Pd₂NiAu (R3̄m, #166), (112̄0) facet, film thickness 6.9 Å / DFT (PBEsol) / surface energy 1.77 J/m2
K₂Li₃Br₅ (C2/m, #12), (010) facet, film thickness 6.3 Å / r²SCAN+D4 / surface energy 0.30 J/m2
A15 V3Ge (Pm-3n), Nb substituting for Ge, 1 in 8 / r2SCAN meta-GGA / substitution energy 1.69 eV
Ba₃W₂O₉ (R3̄c, #167), Te_W defect, 1 out of 4 / OFR2 (remark: doubtful: it includes the strain energy of another functional's geometry) / substitution energy 4.95 eV
SrIrZn₂ (P6₃/mmc, #194), Al_Zn defect, 1 out of 16 / r2SCAN meta-GGA / lattice constant a 4.300 Å / lattice constant c 10.80 Å / mean distance from the doped site to its 6 nearest neighbours 2.559 Å / change in volume per atom 0.605 %
RuNi₈ (I4/mmm, #139) / HSE12s / volume 12.2 Å³/atom
Sn₂Ge₆SeTe₇ (P1, #1), V_Ge× defect (site 3 of 6), relative to the pure elements, supercell of 32 atoms / MACE-MPA-0 (machine-learned potential) / formation energy 0.12 eV
Co₂GaGe₂ (P3̄m1, #164), (0001) facet, film thickness 14.1 Å / DFT (PBEsol) / surface energy 1.28 J/m2
B₄AlP₃As₂ (Imm2, #44) / SCAN / computed band gap 0.89 eV
VRh₃ (P6₃/mmc, #194), Nᵢ× defect, 24 atoms per supercell / r²SCAN+SOC / density of states within about 0.4 eV of the Fermi level 0.727 states/eV per atom
NiAu₄Cu₅ (P4/mmm, #123) / PET-OMat-S (machine-learned potential) / formation energy -0.03 eV/atom
In₃Ga₂Al₂As₇ (I4̄m2, #119), Zn_Al defect, 1 out of 4 / HSE06 hybrid DFT / computed widest gap near the Fermi level 0.880 eV / computed gap between filled and empty levels 0.000 eV
Ta3Pt (Pm-3n), neutral Ta vacancy, 32-atom cell / r2SCAN meta-GGA / mean outward shift of the defect site's first shell of neighbours -0.029 Å / largest shift of a host atom 0.143 Å
BiSbOS₂ (Cmc2₁, #36) / MACE-MPA-0 (machine-learned potential) / elastic Debye temperature 177.0 K
Fe₂AlSi (P4/mmm, #123), Mn_Fe defect, 1 out of 16 / r2SCAN meta-GGA (remark: doubtful) / lattice constant a 2.788 Å / lattice constant c 5.603 Å / mean distance from the doped site to its 14 nearest neighbours 2.606 Å / change in volume per atom 1.139 %
SrYNi₂Ge₄ (C2, #5), La_Sr defect, 1 out of 4 / optPBE-vdW / density of states within about 0.4 eV of the Fermi level 0.432 states/eV per atom
Rb₂LiInF₆ (Fm3̄m, #225) / GW (G0W0@r²SCAN) / computed widest gap near the Fermi level 9.627 eV / computed gap between filled and empty levels 9.627 eV
BaAlSnH (P3m1, #156), V_Sn× defect, relative to the pure elements, supercell of 36 atoms / DFT (PBEsol) (remark: doubtful) / formation energy 2.64 eV
MgPb₂SSe₂ (Imm2, #44), (100) facet, film thickness 6.1 Å / HSE06 hybrid DFT / ionization energy 4.29 eV
Cu₂SnS₃ (Cmc2₁, #36), (100) facet, film thickness 11.4 Å / HSE06 hybrid DFT / electron affinity 4.32 eV
rhombohedral KNbO₃, Mn_Nb defect, 1 out of 7 / WC / largest spin moment on one atom 2.532 μB
NiAg2Zn5 (I4/mmm), (100) surface, 6.0 Å film / HSE06 hybrid DFT / work function 4.49 eV
KAuC₂ (P4/mmm, #123) / HSE06 hybrid DFT / computed band gap 2.61 eV
VNiGe (Pnma, #62), (010) facet, film thickness 5.4 Å / DFT (PBEsol) (remark: doubtful) / work function 4.64 eV
ZrTiSe₂S₂ (P2/m, #10) / DFT-LDA / density of states within about 0.4 eV of the Fermi level 0.245 states/eV per atom
MgZr₂Sn (I4/mmm, #139), (100) facet, film thickness 8.6 Å / r2SCAN meta-GGA / work function 3.82 eV
InAl5P6 (C222), neutral P vacancy (next to 3 Al and 1 In), 24-atom cell / HSE06 hybrid DFT (remark: doubtful: the moment doesn't fit the electron count, so bands are partly filled on this k-mesh) / computed widest gap near the Fermi level 1.222 eV / computed gap between filled and empty levels 0.000 eV / net spin moment of the cell 0.751 μB / largest spin moment on one atom 0.055 μB
Ta5Mn4Fe (P4/mmm) / HSE06 hybrid DFT / density of states within about 0.2 eV of the Fermi level 0.297 states/eV per atom / spin polarisation near the Fermi level 47.83 % / largest spin moment on one atom 1.784 μB
Mg₂Cd₄S₅Te (Cm, #8) / MS0 / computed band gap 1.45 eV
FeSeS (P2₁/c, #14), V_Fe× defect, relative to the pure elements, supercell of 24 atoms / HSE06 hybrid DFT / formation energy 3.21 eV
Zr₁₀Ga₂CdIn₃ (Fmm2, #42) / PET-OMat-S (machine-learned potential) / volume 21.8 Å³/atom
CoFe (Pm3̄m, #221), (110) facet, film thickness 4.0 Å / TM / net magnetic moment 2.27 μB/atom